[r2SCAN+D3(BJ)] W3S5Se [Cm], 2D form, thickness of 2 layers: mean distance to the nearest neighbour = 2.417 Å, height between the outermost atoms = 9.612 Å, mean spacing of the layers = 6.315 Å
[DFT (r2SCAN)] (11-20) SbTiO3 surface [R3m], film thickness 5.6 Å: mean distance to the nearest neighbour = 1.909 Å, distance between the film's outermost nuclei = 6.600 Å, shortest distance between two atoms = 1.807 Å
[DFT-PBEsol] beta-Sn3N4 [P63/m], (0001) surface, 8.6 Å film: mean distance to the nearest neighbour = 2.011 Å, distance between the film's outermost nuclei = 7.633 Å, shortest distance between two atoms = 1.956 Å
[DFT-PBE] (100) TiW4 surface [C2/m], film thickness 19.4 Å: mean distance to the nearest neighbour = 2.671 Å, distance between the film's outermost nuclei = 17.74 Å, shortest distance between two atoms = 2.541 Å
[DFT-PBEsol] (001) PbCl2-type SrF2 surface, film thickness 7.4 Å: mean distance to the nearest neighbour = 2.386 Å, distance between the film's outermost nuclei = 6.112 Å, shortest distance between two atoms = 2.363 Å
[DFT-PBEsol] (11-20) ordered Cd0.5Zn0.5O surface [P3m1], film thickness 6.7 Å: mean distance to the nearest neighbour = 1.960 Å, distance between the film's outermost nuclei = 5.408 Å, shortest distance between two atoms = 1.860 Å
[DFT-PBE] (010) TiSiO4 surface [Cmmm], film thickness 9.6 Å: mean distance to the nearest neighbour = 1.836 Å, distance between the film's outermost nuclei = 8.711 Å, shortest distance between two atoms = 1.721 Å
[DFT (LDA)] (10-10) Ba2TiNbS6 surface [P-3m1], film thickness 5.8 Å: mean distance to the nearest neighbour = 2.554 Å, distance between the film's outermost nuclei = 3.907 Å, shortest distance between two atoms = 2.391 Å
[DFT-PBE] (100) YPt2Ga2 surface [I4/mmm], film thickness 8.3 Å: mean distance to the nearest neighbour = 2.595 Å, distance between the film's outermost nuclei = 6.942 Å, shortest distance between two atoms = 2.471 Å
[DFT-PBE] (001) Ti surface [Fm-3m], film thickness 6.2 Å: mean distance to the nearest neighbour = 2.802 Å, distance between the film's outermost nuclei = 3.815 Å, shortest distance between two atoms = 2.802 Å
[DFT-PBE] B2 NiAl [Pm-3m], (110) surface, 6.1 Å film: mean distance to the nearest neighbour = 2.463 Å, distance between the film's outermost nuclei = 4.276 Å, shortest distance between two atoms = 2.416 Å
[DFT-PBE] (110) Y2PtZn surface [P4/mmm], film thickness 12.6 Å: mean distance to the nearest neighbour = 2.958 Å, distance between the film's outermost nuclei = 10.03 Å, shortest distance between two atoms = 2.855 Å
[DFT-PBEsol] (11-20) ordered GaP0.4As0.6 surface [R3m], film thickness 7.9 Å: mean distance to the nearest neighbour = 2.383 Å, distance between the film's outermost nuclei = 6.600 Å, shortest distance between two atoms = 2.319 Å
[DFT-PBE] β-ZrSi [Cmcm], (010) surface, 14.9 Å film: mean distance to the nearest neighbour = 2.651 Å, distance between the film's outermost nuclei = 12.48 Å, shortest distance between two atoms = 2.463 Å
[DFT (r2SCAN)] (11-20) HfZr2S6 surface [P-3m1], film thickness 4.7 Å: mean distance to the nearest neighbour = 2.481 Å, distance between the film's outermost nuclei = 2.742 Å, shortest distance between two atoms = 2.469 Å
[DFT-PBEsol] beta-LiPb [Pm-3m], (110) surface, 7.4 Å film: mean distance to the nearest neighbour = 3.037 Å, distance between the film's outermost nuclei = 5.019 Å, shortest distance between two atoms = 3.037 Å
[PBE+D3(BJ)] Nb3Cl8 [P-3m1], sheet, 2 layers: mean distance to the nearest neighbour = 2.473 Å, height between the outermost atoms = 9.908 Å, mean spacing of the layers = 6.176 Å
[DFT-PBEsol] rock-salt TiN [Fm-3m], (001) surface, 6.3 Å film: mean distance to the nearest neighbour = 2.041 Å, distance between the film's outermost nuclei = 4.342 Å, shortest distance between two atoms = 1.974 Å
[PBE+D3(BJ)] AlBr3 [C2/m], 2D form, thickness of 2 layers: mean distance to the nearest neighbour = 2.509 Å, height between the outermost atoms = 9.155 Å, mean spacing of the layers = 6.260 Å
[DFT-PBE] (101) AuTl2 surface [I4/mcm], film thickness 9.1 Å: mean distance to the nearest neighbour = 2.950 Å, distance between the film's outermost nuclei = 7.811 Å, shortest distance between two atoms = 2.846 Å
[DFT-PBEsol] (100) Ga3PAs2 surface [I-4m2], film thickness 5.9 Å: mean distance to the nearest neighbour = 2.397 Å, distance between the film's outermost nuclei = 4.487 Å, shortest distance between two atoms = 2.348 Å
[DFT-PBEsol] (100) Ni2GaSb surface [Pmn21], film thickness 7.3 Å: mean distance to the nearest neighbour = 2.407 Å, distance between the film's outermost nuclei = 6.596 Å, shortest distance between two atoms = 2.366 Å
[DFT-PBEsol] (001) FeTi2S2Se2 surface [C2/m], film thickness 15.7 Å (remark: doubtful): mean distance to the nearest neighbour = 2.343 Å, distance between the film's outermost nuclei = 15.23 Å, shortest distance between two atoms = 2.278 Å
[DFT-PBE] (101) NiIn2 surface [I4/mcm], film thickness 6.3 Å: mean distance to the nearest neighbour = 2.623 Å, distance between the film's outermost nuclei = 4.938 Å, shortest distance between two atoms = 2.591 Å